First-principles data

formula	case	theory	remark	log10 of the net turnover frequency in s⁻¹ at 250 °C, neglecting competing reactions	log10 of the net turnover frequency in s⁻¹ at 400 °C, neglecting competing reactions	log10 of the net turnover frequency in s⁻¹ at 550 °C, neglecting competing reactions
bare amorphous HfO2	reaction [C6H5N]H* + MoO2Cl2 → [C6H5N]MoO2Cl* + HCl at a full inhibitor layer of aniline (bound by aniline → C6H6N* + H*; 1.7 per nm²), less one molecule per cell,, 1.19 nm² cell, gas at 10 Pa	transition-state theory on rev-vdW-DF2//r²SCAN+rVV10	not checked against measurements; one patch of a glass that a learned potential made; the reference layer relaxed to a lower form; with estimated vibrations	4.2	4.2	4.1